Calculated properties

DD-RSH-CAM gives the point defect Li_Zr in TiZrPb2O6 in R3m (remark: a charge may not be stable) an ε(0/+) − E_v of 0.61 eV and an E_c − ε(0/+) of 3.80 eV.
rev-vdW-DF2//r²SCAN+rVV10 gives the reaction HF(g) → F(surface) + 1/2 H2(g) on Ir(111), with a quarter layer of O in fcc hollows (2×2), after adsorbing 3.9 F per nm² (1.02 nm² cell) (remark: r2SCAN+rVV10 missed its lab check) a mean energy of reaction for building up this coverage from zero of 0.22 eV.
DFT (r2SCAN) gives platinum interstitial in amorphous Al2O3 (ensemble mean over amorphous models, lowest-energy site in each) (remark: not checked against measurements; a learned potential made the glass) an ε(0/2+) − E_v of 1.52 eV and an ε(−/0) − E_v of 3.64 eV.
LAK on r²SCAN geometries gives an In atom (bonded to 6 O at 2.00 to 2.56 Å) in a-InGaO (In:Ga = 2:1) (non-defective cell, melt-quench realization 8) (remark: such values missed their lab check, which had only other elements; a learned potential made the glass) a QCC C_Q for In-115 of -280 MHz.
DFT (r2SCAN) gives an O atom (of a hydroxyl; neighbours Ga at 2.02 Å (which has 5 O), In at 2.17 Å (6 O), Zn at 2.23 Å (4 O); H at 0.969 Å; 0.97 Å from the defect) at interstitial H (charge -1; as a hydroxyl; nearest metals Ga at 2.5 Å, Zn at 2.7 Å, In at 2.7 Å, Ga at 3.0 Å and In at 3.0 Å) in amorphous indium gallium zinc oxide with an atomic ratio of In:Ga:Zn = 1:4:1 (remark: such values missed their lab check; a learned potential made the glass; it may ionize in a larger cell; metals trap two of the electrons, and in HSE06 such forms are almost never as stable as charge +1; includes a lasting rearrangement of the glass) a ¹⁷O quadrupolar coupling constant C_Q of -6.33 MHz and a quadrupole asymmetry parameter η of 0.25.
optB88-vdW//rev-vdW-DF2 gives *(CH3)3CNH2 → *(CH3)3CNH + *H on Mo(110) predosed with chlorine to 8.0 atoms nm⁻² (simulation cell of 1.12 nm² in the surface plane) (remark: the same calculation in rev-vdW-DF2 missed its lab check on clean surfaces' barriers; the layer rearranges into a higher form than its reference, and a lower one may exist) an energy barrier for the surface reaction from the adsorbed initial state of 1.27 eV, an E_TS − E(gas-phase reactant) of 0.79 eV and a coverage-induced shift of the transition-state energy from its clean-surface value, both relative to the gas phase of 1.44 eV.
hybrid DFT (HSE06) gives a nearest-neighbor P_Si–V_C pair in 3C-SiC in F-43m (3C polytype, charge +2, spin 1/2, about C3v symmetry, nucleus: Si with 4 C at 1.88 to 1.91 Å, 6.27 Å from the atom with the most spin, mean of 3 alike) a net unpaired spin inside the atomic Voronoi polyhedron of 0.005 electrons, a p-projected spin magnetization within the atom's PAW sphere of 0.002 electrons and a N_d↑ − N_d↓ in the atom's PAW sphere of 0.001 electrons.
DFT (r2SCAN) predicts that the point defect Ga_Sn in tetragonal rutile SnO2 (μ_tot(q = 0) = 1 μB, μ_tot(q = -1) = 0 μB) (remark: this method missed its lab check) has an ε(−/0) − E_v of 0.14 eV and an E_c − ε(−/0) of 1.63 eV.
optB88-vdW//rev-vdW-DF2 predicts that C2H6 adsorbed on Al/Ru-terminated RuAl(110) (remark: the same calculation in rev-vdW-DF2 missed its lab check) has a surface binding energy of the adsorbate, E_b (negative if bound) of -0.40 eV and a formation energy (reference species: CH4(g), H2(g)) of 0.32 eV.
rev-vdW-DF2//r²SCAN+rVV10 predicts that the ligand transfer F* + Al(CH3)3 → CH3* + AlF(CH3)2, which hands CH3 to a top Hf atom (originally bonded to 6 F; already with 2 CH3 in place of as many F) on HfF4 surface with (100) orientation (lateral cell area of 1.52 nm²) (remark: r2SCAN+rVV10 missed its lab check on barriers; a higher saddle may lie on the way; a lower path may exist; the barrier may be largely the molecule's release from another site; the saddle covers only part of the step; the saddle may be that of another motion) has an activation barrier relative to the adsorbed state of 1.65 eV and a ΔE_TS (relative to the separated reactants) of 0.59 eV.
RPBE//rev-vdW-DF2 predicts that the reaction N2* → 2 N* on Pt(111) (remark: the reactant is unbound in this method, so this means little) has an energy barrier for the surface reaction from the adsorbed initial state of 3.49 eV.
PBEsol ΔSCF on r²SCAN+rVV10 geometries predicts that a C atom (in C2H5Zn; bonded to 2 H, C and Zn) of the adsorbed product of the step O-H* + ZnEt2 → O-ZnEt* + C2H6 on hydroxylated w-ZnO(10-10), 3.0 OH_t + 3.0 OH_b + 3.0 H2O per nm² (adsorbed at an areal density of 0.75/nm²) (remark: not checked against measurements; the product may have lower forms) has a CLS of C 1s relative to C bonded to 2 H, C and Zn in diethylzinc vapour of -1.05 eV.
DFT (r2SCAN) gives an O atom (bonded to 2 In and 2 Zn; 2.97 Å from the defect) at an O vacancy holding two H (charge +2; as one H on metal and a hydroxyl; the missing O was bonded to 4 Zn; nearest metals Zn at 1.9 Å, Zn at 2.0 Å, Zn at 2.2 Å, Zn at 2.4 Å and Zn at 2.7 Å) in a-InZnO (In:Zn = 1:5) (remark: such values missed their lab check; a learned potential made the glass) a ¹⁷O quadrupolar coupling constant C_Q of 2.69 MHz and a quadrupole asymmetry parameter η of 0.56.
LAK on r²SCAN geometries predicts that a Zn atom (bonded to 3 O at 1.88 to 1.94 Å) in amorphous indium gallium zinc oxide with an atomic ratio of In:Ga:Zn = 3:1:1 (non-defective cell, melt-quench realization 5) (remark: such values missed their lab check; a learned potential made the glass) has a C_Q(⁶⁷Zn) of 49.2 MHz.
RPBE on r²SCAN geometries predicts that Al vacancy hopping in Al3Ru2 in I4/mmm (native-atom diffusion, not impurity diffusion) (remark: not checked against measurements; an upper bound; activation energies built on it missed their lab check) has a migration barrier within the (001) plane of 0.77 eV and an upper limit on the migration energy for diffusion in all three dimensions of 3.10 eV.
binary-encounter-Bethe (BEB) theory on G0W0 levels//ωB97X-D3(BJ) gives gaseous PhNMe2 (name: N,N-dimethylaniline) (remark: not checked against measurements) an electron kinetic energy at the ionisation cross-section peak (E_peak) of 72 eV.
r²SCAN-D4//ωB97X-D3(BJ) predicts that the reactant complex of the gas-phase protolysis Ni(tmeda)Cl2 + CH3CH(CH3)OH → Ni(CH3CH(CH3)O)(tmeda)Cl + HCl (triplet; tmeda: tetramethylethylenediamine) (remark: not checked against measurements) has a ΔH_298 with respect to the isolated reactants of -60.1 kJ/mol.
hybrid DFT (HSE06) gives a nearest-neighbor O_N–Ti_Al pair in wurtzite AlN (charge +1, spin 1/2, about Cs symmetry, nucleus: Al with 3 N at 1.85 to 1.88 Å and 1 O at 1.93 Å, 3.08 Å from the atom with the most spin) (remark: the isotropic part lacks core polarization) an aluminum-27 A-tensor principal value closest to zero of 3.56 MHz, an intermediate-magnitude principal value of the ²⁷Al hyperfine tensor of 3.79 MHz and a largest-magnitude principal value of the ²⁷Al hyperfine tensor of 5.26 MHz.
harmonic transition-state theory on optB88-vdW//rev-vdW-DF2 gives the reaction Al(iPr-amd)(C2H5)* → Al(iPr-amd)* + C2H5* on Al/Cu-terminated θ-CuAl2(101) (iPr-amd: N,N'-diisopropylacetamidinate) (remark: the same calculation in rev-vdW-DF2 missed its lab check on barriers) a 200 °C forward rate constant, log10(k/s⁻¹) of 4.1, a 300 °C forward rate constant, log10(k/s⁻¹) of 5.7, a 400 °C forward rate constant, log10(k/s⁻¹) of 6.9 and a log10 of the reverse rate constant in s⁻¹ at 300 °C, per site at unit coverages of 8.0.
LC-ωPBE-D3(BJ)/SMD//B3LYP-D4 predicts that aqueous Si–N hydrolysis assisted by H3PO4 at the SiH-NH corner site of a Si4(NH)6 cage cluster model of silicon nitride with the remaining corners capped by H (3 additional explicit H₂O, etchant at 1 mol L⁻¹, alternative pathway (associative) rather than the lowest found) (remark: this method missed its lab check; ωB97M-V's Si-N barriers are far below those from measured etch rates) has a largest free energy barrier at 25 °C measured from the reactants or any preceding minimum of 19.9 kJ/mol.
DFT (r2SCAN) predicts that diffusion of the pair of substitutional Ti and a vacancy on Rh sites along the Σ5 (310)[001] symmetric tilt grain boundary in CsCl-type RhAl (remark: not checked against measurements) has a diffusion barrier along [001] of 1.52 eV.
hybrid DFT (HSE06) gives N-on-O substitution near the SiO2/polar GaN interfaces (2.0 Å into a-SiO2 from interface 2, N-face GaN(000-1)/a-SiO2, site bonded to 1 Ga and 1 Si) (remark: one site in one model; this method missed its lab check) an energy of the +2/+1 transition level relative to the valence-band edge of GaN of 0.72 eV, a (+2/+1) charge transition level below the CBM of GaN of 2.49 eV, a thermodynamic transition level ε(+2/+1) relative to the valence band maximum of amorphous SiO2 of 1.77 eV, a conduction band minimum of amorphous SiO2 minus the (+2/+1) charge transition level of 5.70 eV, an energy of the +1/0 transition level relative to the valence-band edge of GaN of 1.51 eV and a (+1/0) charge transition level below the CBM of GaN of 1.70 eV.
optB88-vdW//rev-vdW-DF2 gives Mo(CH3C(CH2)(CH3)N)((CH3)3CN) adsorbed on Mo/Si-terminated tetragonal MoSi2(110) (remark: the same calculation in rev-vdW-DF2 missed its lab check) an energy of formation from Mo(s), CH4(g), NH3(g) and H2(g) of 4.26 eV.
HSE06 ΔSCF on r²SCAN+rVV10 geometries predicts that a C atom (in C12H33HfN4; bonded to 3 H and N; one of 4 alike) of reacted Hf(NEtMe)4 (turned into C12H33HfN4 (with H from the slab, on O)) on amorphous Al2O3 surface at a coverage of 7.2 OH per nm² (adsorbed at an areal density of 0.45/nm²) (remark: not checked against measurements; one small patch, and a learned potential made the glass; the surface is metastable, as it has a lower form; other products may be lower) has a C 1s core-level shift (CLS) vs. C bonded to 3 H and N in gas-phase TEMAH, averaged over 4 such atoms of -0.15 eV.
harmonic transition-state theory on r²SCAN+rVV10//rev-vdW-DF2 gives SiCl4* → SiCl3* + Cl* on Ru/Si-terminated CsCl-type RuSi(110) with 14.4 Si/nm² preadsorbed (simulation cell of 0.97 nm² in the surface plane) (remark: the same calculation in rev-vdW-DF2 missed its lab check on clean surfaces' barriers; DFT didn't follow the whole path) a 200 °C forward rate constant, log10(k/s⁻¹) of 0.7, a 300 °C forward rate constant, log10(k/s⁻¹) of 2.7, a 400 °C forward rate constant, log10(k/s⁻¹) of 4.2 and a log10 of the reactive sticking probability at 300 °C of -9.5.
RPBE//rev-vdW-DF2 gives the reaction Hf(CH3)2(Cp)* → Hf(CH3)2* + (Cp)* on Si-terminated HfSi(210) (axes b < c < a) (remark: DFT didn't follow the whole path) an energy barrier for the surface reaction from the adsorbed initial state of 1.36 eV.
LAK on r²SCAN geometries gives an O atom (bonded to 1 In and 2 Ga; 3.34 Å from the defect) at an O vacancy holding one H (charge -1; as H on metal; the missing O was bonded to 2 In and 2 Ga; nearest metals In at 1.6 Å, In at 2.1 Å, Ga at 2.2 Å, Ga at 2.3 Å and Zn at 3.4 Å) in amorphous indium gallium zinc oxide with an atomic ratio of In:Ga:Zn = 2:3:1 (remark: such values missed their lab check; a learned potential made the glass; metals trap two of the electrons, and in HSE06 such forms are almost never as stable as charge +1) a ¹⁷O quadrupolar coupling constant C_Q of 3.41 MHz.
HSE06 on r²SCAN geometries gives an O atom (neighbours Ga at 1.83 Å (which has 4 O), In at 2.08 Å (6 O), In at 2.12 Å (5 O); 2.74 Å from the defect) at interstitial H (charge -1; as H on metal; nearest metals Zn at 1.6 Å, In at 2.4 Å, Ga at 2.9 Å, In at 3.0 Å and In at 3.0 Å) in amorphous indium gallium zinc oxide with an atomic ratio of In:Ga:Zn = 4:1:1 (remark: such values missed their lab check; a learned potential made the glass; usually not the lowest form at this charge) a ¹⁷O quadrupolar coupling constant C_Q of 5.60 MHz and a quadrupole asymmetry parameter η of 0.66.
r²SCAN+rVV10 on rev-vdW-DF2 geometries predicts that an ordered monolayer of the phosphonic acid C11H25O4P (R-PO(OH)2 → RPO3H* + ½ H2, R = 11-hydroxyundecyl) on unmodified silver (111) (3.97 molecules/nm², 2 per cell) (remark: this kind of calculation missed its lab check; such changes were mostly too negative) has a change in work function after coating (Δφ) of 0.19 eV.
rev-vdW-DF2//r²SCAN+rVV10 gives the reaction Zr* + 4 F* + 4 H2O(g) → Zr vacancy + Zr(OH)4(g) + 4 HF(g) at a top Zr atom (originally bonded to 6 F) on (100) face of β-ZrF4 (lateral cell area of 1.54 nm²) (remark: r2SCAN+rVV10 missed its lab check on which materials etch) an overall reaction energy per removed atom of 4.87 eV.
optB86b-vdW on r²SCAN geometries predicts that Bi diffusion by exchange with a vacancy in ZrSi2 in Cmcm (on Si's site, paired with a Si vacancy, axes c < a < b) (remark: the same calculation in r2SCAN missed its lab check) has a diffusion activation energy at constant vacancy concentration of 0.52 eV.
r²SCAN+rVV10 on rev-vdW-DF2 geometries gives an ordered monolayer of the carboxylic acid C5H10O2 (R-COOH → RCOO* + H*, R = butyl, H* on a surface anion) on unmodified GaN (10-10) surface (4.06 molecules/nm², 2 per cell) (remark: not checked against measurements) a grafting energy per molecule from the vapour onto the ungrafted surface (favourable when negative) of -3.65 eV.